First-principles data

- SiGe (Iba2, orthorhombic), (100) face, 10.2 Å film with H-terminated surfaces: PBEsol surface energy relative to the bulk and H2 molecules 0.239 J/m²